Calculated properties

Compound	Symmetry	System	Theory	Result
Ti$_{3}$NbO$_{8}$	Cm, no. 8	-	optB88-vdW	DOS near E$_{F}$ (about ±0.4 eV) 0.583 states/eV per atom
TiTa$_{2}$C$_{2}$Si	I4mm, no. 107	neutral missing Ti atom, simulation box of 30 atoms	HSE06	DOS near E$_{F}$ (about ±0.4 eV) 0.323 states/eV per atom
6H-SiC	P6$_{3}$mc, no. 186	Mo at the Si position (site 1 of 3), dopant: Mo, 4.17%	r2SCAN	lattice constant a 3.093 Å; lattice constant c 15.20 Å; average distance from the dopant site to its 4 nearest neighbors 2.026 Å; volumetric strain based on volume per atom 1.556 %
La3Ti4O12	Amm2	-	HISS	DOS near E$_{F}$ (about ±0.4 eV) 0.196 states/eV per atom